## FeWSi2 (Amm2)
RPBE results
density of states within about 0.4 eV of the Fermi energy: 0.607 states/eV per atom
spin polarization P close to the Fermi level: -11.30 %
largest local spin magnetic moment μ_spin: 1.061 Bohr magnetons

## MoNiCuAl (Pmmm)
r2SCAN meta-GGA results
remark: doubtful: the average over energy may be far from the value at the Fermi level itself, and can even change the other way
density of states within about 0.4 eV of the Fermi energy: 0.897 states/eV per atom